{"formula": "LaBiO3", "sg": "#164", "case": "cell parameters taken from YBiO3", "xc": "r²SCAN", "remark": "doubtful", "electron band mass [m_0]": 0.82}
{"formula": "tetragonal scheelite BiVO4", "case": "uniaxially strained by -2% along [001]", "xc": "GGA-PBEsol", "electron band mass [m_0]": 1.06}
{"formula": "NaHCl2", "sg": "Pnnm", "case": "+1.5% uniaxial strain along [010]", "xc": "LDA", "electron band mass [m_0]": 0.41}
{"formula": "NaBrF2", "sg": "#166", "case": "pressurized to 5 GPa", "xc": "GLLB-SC", "remark": "doubtful: the differences between the cells may be largely numerical noise or rounding", "electron band mass [m_0]": 1.21}
{"formula": "Sr2MgSe3", "sg": "Immm", "xc": "SCAN+rVV10", "remark": "doubtful", "electron band mass [m_0]": 0.39}
{"formula": "Ca3Se2S", "sg": "#6", "xc": "r²SCAN", "electron band mass [m_0]": 0.35}
{"formula": "KOsAlH6", "sg": "#149", "xc": "TASK", "electron band mass [m_0]": 0.87}
{"formula": "Cd7Se6Te", "sg": "#160", "xc": "r²SCAN", "electron band mass [m_0]": 0.09}
{"formula": "Li2InGaSSe3", "sg": "#1", "xc": "GGA-PBEsol", "electron band mass [m_0]": 0.24}
{"formula": "YVS4", "sg": "#88", "xc": "r²SCAN", "electron band mass [m_0]": 1.42}
{"formula": "Cs3SbO4", "sg": "#44", "xc": "GGA-PBEsol", "electron band mass [m_0]": 0.42}
{"formula": "C34H20F4O2", "sg": "#2", "case": "pressurized to 6 GPa", "xc": "HSE06+D3(BJ)", "remark": "doubtful", "electron band mass [m_0]": 2.18}
{"formula": "C7H5Br2NO2", "sg": "#2", "case": "uniaxially strained by -1.5% along [001]", "xc": "rVV10", "remark": "doubtful", "electron band mass [m_0]": 5.26}
{"formula": "PbAg2GeO4", "sg": "I222", "xc": "TPSS", "electron band mass [m_0]": 0.71}
{"formula": "C4S6", "sg": "P21/c", "case": "at 3 GPa", "xc": "rVV10", "electron band mass [m_0]": 0.96}
{"formula": "CaMg2CdTe3Se", "sg": "#63", "xc": "r²SCAN", "electron band mass [m_0]": 0.25}